{"formula": "wurtzite Al0.67Sc0.33N doped with 8.33% La on the cation sites", "case": "(0001) film, biaxial strain ε = +2%, one Al28Sc16La4N48 quasirandom cell, no domain walls", "xc": "r²SCAN+rVV10", "remark": "this method missed its lab check", "piezoelectric constant d33,f of a clamped film (along its normal) [pm/V]": 16.44}
{"formula": "elementary step TiBr2* + * → TiBr* + Br* on Al3Ti(110) with Al termination", "xc": "rev-vdW-DF2", "remark": "this method missed its lab check; the program warned about an electronic state", "activation barrier from the adsorbed reactant [eV]": 0.73}
{"formula": "O interstitial in amorphous In-Ga-Zn-O (In:Ga:Zn = 2:1:3)", "case": "at a site where it rests at charge 0 as a peroxide ion, with O bonded to In at 2.15 Å, In at 2.27 Å, and O bonded to Zn at 1.93 Å, Zn at 2.07 Å, Fermi level at the conduction band minimum, against ½O2", "xc": "r²SCAN", "remark": "a learned potential made the glass; not checked against measurements, and a related check on crystals missed; a single hole may be bound too weakly; one site in one model", "formation energy (charge -1) [eV]": 0.19}
{"formula": "the Σ55 (756)[11-2] symmetric tilt grain boundary in fcc Rh", "xc": "LAK + Landauer transport", "remark": "the same calculation in r2SCAN missed its lab check", "specific resistance [fΩ m²]": 0.289, "mean electron reflection probability [%]": 39.4, "Landauer conductance per area [×10¹⁵ S/m²]": 1.362}
{"formula": "zinc oxide (ZnO)", "case": "Li interstitial, charge +1, atom: Li with 3 O at 1.92 Å and 6 Zn at 2.40 to 2.48 Å, part of the defect", "xc": "PBEsol ΔSCF on r²SCAN geometries", "remark": "such values missed their lab check, which had only other elements", "core-level Li 1s binding-energy shift (relative to Li on Zn's site at charge -1) [eV]": 2.38}
{"formula": "Al(Me-amd)(CH3) adsorbed on Ru(0001)", "case": "Me-amd: N,N'-dimethylacetamidinate", "xc": "optB88-vdW//rev-vdW-DF2", "remark": "the same calculation in rev-vdW-DF2 missed its lab check", "formation energy (against Al(s), CH4(g), NH3(g) and H2(g)) [eV]": 1.19}
{"formula": "NH3 on Mo(321)", "xc": "rev-vdW-DF2", "remark": "this method missed its lab check", "adsorption energy (negative if bound) [eV]": -1.19}
{"formula": "surface dissociation step O2(ad) → 2 O(ad) on iridium(111)", "xc": "harmonic transition-state theory on optB88-vdW//rev-vdW-DF2", "remark": "the same calculation in rev-vdW-DF2 missed its lab check on barriers", "log10 of the forward rate constant in s⁻¹ (200 °C)": 12.2, "log10 of the forward rate constant in s⁻¹ (300 °C)": 12.4, "log10 of the forward rate constant in s⁻¹ (400 °C)": 12.5, "log10 of the backward rate constant in s⁻¹ (300 °C, per site at unit coverages)": -8.1, "log10 of the reaction probability per collision from the gas (300 °C)": 0.0}
{"formula": "molybdenum disilicide (MoSi2)", "sg": "I4/mmm", "case": "free-standing 0.82 nm diameter [110] nanowire, longitudinal transport at 300 K, one 18-atom Mo6Si12 unit per period", "xc": "PBEsol + non-self-consistent spin-orbit coupling on rescaled r²SCAN geometries", "remark": "not checked against measurements; functionals differ widely on its moments; its moments gain little, and may vanish with more k-points", "ballistic conductance [G₀]": 4.97, "ballistic conductance per cross-sectional area [×10¹⁵ S/m²]": 0.729, "ratio to the bulk's ballistic conductance per area": 6.02, "ratio to the bulk's conductivity (at the same constant relaxation time)": 3.90}
{"formula": "Al(C2H5)Cl2 adsorbed on the Al-terminated RuAl(100) surface", "xc": "optB88-vdW//rev-vdW-DF2", "remark": "the same calculation in rev-vdW-DF2 missed its lab check", "adsorption energy (negative if bound) [eV]": -2.34, "formation energy (against Al(s), CH4(g), HCl(g) and H2(g)) [eV]": -3.35}
{"formula": "Zn and Hf co-doped wurtzite GaN (12.5% and 12.5% of cation sites, respectively)", "case": "cell and ions relaxed to zero stress, one Ga36Zn6Hf6N48 SQS cell, single ferroelectric domain", "xc": "HSE", "remark": "the same calculation in r2SCAN+rVV10 missed its lab check", "piezoelectric constant d33 [pm/V]": 7.2, "piezoelectric constant d31 [pm/V]": -3.0, "piezoelectric constant d15 [pm/V]": -2.9, "piezoelectric constant d33,f of a clamped film (along c) [pm/V]": 4.93}
{"formula": "H interstitial near the Al2O3/Al0.25Ga0.75N(0001) interface", "case": "a-Al2O3 on Ga-face Al0.25Ga0.75N(0001), interface 1, 3.8 Å into the a-Al2O3, 1 O neighbours for q = +1, 2 Al for q = -1", "xc": "HSE", "remark": "one site in one model; its depth differs with its charge; this method missed its lab check; includes rebonding", "mass-weighted displacement ΔQ between the charge states (+1/-1) [amu^½ Å]": 8.0}
{"formula": "wurtzite AlN", "sg": "P63mc", "case": "C on N's site next to a vacancy of Al, charge -1, spin 1/2, about Cs symmetry, nucleus: C with 3 Al at 1.93 to 1.94 Å, part of the defect, 3.4 Å from the atom with the most spin", "xc": "r²SCAN on HSE06 geometries", "remark": "this charge is never the stable one", "net spin on the atom (in its Voronoi cell) [electrons]": -0.014}
{"formula": "low-density amorphous InGaZnO4 (5.24 g/cm³)", "case": "Ga atom (neighbours O at 1.78, 1.84, 1.87 and 1.90 Å; nearest metal In at 2.98 Å; 2.31 Å from the defect) at interstitial H (charge +1; as a hydroxyl; nearest metals Ga at 2.3 Å, Zn at 2.6 Å, Zn at 2.8 Å, Ga at 3.3 Å and In at 3.5 Å)", "xc": "HSE06 on r²SCAN geometries", "remark": "such values missed their lab check; a learned potential made the glass", "quadrupole coupling C_Q of ⁷¹Ga [MHz]": 20.1, "field-gradient asymmetry η": 0.51}
{"formula": "isolated SnO2(110) slab of 6 cation planes built from the α-PbO2-like Pbcn phase", "case": "bare slab, Miller indices for a 4.7 × 5.7 × 5.2 Å cell", "xc": "LDA on r²SCAN+rVV10 geometries", "remark": "not checked against measurements", "surface energy (mean of both faces) [J/m²]": 1.53, "energy relative to the bulk rutile (P42/mnm) phase [meV per cation]": 346.3, "energy of the crystal that it was cut from relative to the bulk rutile (P42/mnm) phase [meV per cation]": 36.8, "magnitude of the difference between its faces' vacuum levels [eV]": 0.00}
{"formula": "amorphous In-Zn-O with In:Zn = 2:1", "case": "O atom (bonded to 4 In; 3.09 Å from the defect) at interstitial H (charge +1; as a hydroxyl; nearest metals Zn at 2.4 Å, Zn at 2.5 Å, In at 2.6 Å, In at 2.7 Å and In at 2.9 Å)", "xc": "r²SCAN", "remark": "not checked against measurements; a learned potential made the glass; without the cell's charged background, about 0.2 eV higher per unit of positive charge; with the core hole its sign may differ", "initial-state O 1s binding-energy shift (relative to its element's mean in the defect-free film) [eV]": 0.45, "initial-state O 1s binding-energy shift (relative to the same atom without the defect) [eV]": 0.08}
{"formula": "Ti-doped polar orthorhombic ZrO2 (Pca2₁) with Ti on 6.25% of cation sites", "case": "(111) layer biaxially strained by +3%, one Zr30Ti2O64 quasirandom cell, no configurational averaging", "xc": "r²SCAN+rVV10", "remark": "the polar phase is strongly distorted", "volume per cation site [Å³]": 34.76, "mean polar displacement of the anions from their fluorite sites [Å]": 0.198, "mean in-plane stress (positive if tensile) [GPa]": 6.1}
{"formula": "m-hafnium oxide", "case": "N interstitial complexed with the N interstitial, charge -1, spin 1/2, about Ci symmetry, nucleus: Hf with 7 O at 2.04 to 2.28 Å and 1 N at 2.43 Å, 2.43 Å from the atom with the most spin, mean of 2 alike", "xc": "DD-PBE0 on HSE06 geometries", "net spin on the atom (in its Voronoi cell) [electrons]": 0.024}
{"formula": "α-cristobalite SiO2(101) with 4.9 Q³ silanols/nm²", "case": "surface O atom (bonded to H and Si, and to Hf of the adsorbate; level with the adsorbate-free surface's top heavy atom) beside the adsorbed product of the step Hf-O-H* + SiH3(NiPr2) → Hf-O-SiH3* + HNiPr2 (earlier: HfCl4 binds at O-H and loses Cl as HCl, then H2O replaces the grafted group's Cl with OH, releasing HCl (three times)), surface coverage 0.61 nm⁻²", "xc": "r²SCAN+rVV10", "remark": "the product may have lower forms", "bond length O-H [Å]": 0.97, "bond length O-Si [Å]": 1.67, "bond length O-Hf (to the adsorbate) [Å]": 2.35}
{"formula": "TiN (100), bare", "case": "reaction imidazole → N2C3H3* + H* (by N-H scission, with the H going to the surface's N), A = 1.16 nm² per cell", "xc": "r²SCAN+rVV10", "remark": "this method missed its lab check on barriers", "transition-state energy (relative to the separated reactants) [eV]": -0.27}
{"formula": "extra Sr atom in fluorosilicate glass (SiOF) with 7% F", "case": "defect charge +2, ensemble average over cells", "xc": "r²SCAN", "remark": "not checked against measurements; the glass is a bond-switching model", "barrier to migrate 10 Å from its lowest site [eV]": 0.94}
{"formula": "Mg and Si co-doped wurtzite GaN (4.17% and 4.17% of cation sites, respectively)", "case": "fully relaxed, single Ga44Mg2Si2N48 SQS", "xc": "r²SCAN+rVV10", "density [g/cm³]": 5.909, "effective polar phonon frequency (perpendicular to c) [cm-1]": 560, "effective polar phonon frequency (along c) [cm-1]": 537}
{"formula": "gas-phase dissociative electron attachment e⁻ + GeCl3(OPh) → GeCl3 + OPh⁻", "xc": "B2GP-PLYP-D3(BJ)//ωB97X-D3(BJ)", "remark": "not checked against measurements", "thermochemical threshold energy at 0 K [eV]": 0.71}
{"formula": "the reactant complex of the gas-phase ligand exchange TaBr5 + Al(C2H5)3 → Ta(C2H5)Br4 + Al(C2H5)2Br", "case": "singlet", "xc": "PW6B95-D3(BJ)//ωB97X-D3(BJ)", "remark": "not checked against measurements", "enthalpy at 298 K relative to the separated reactants [kJ/mol]": -52.6}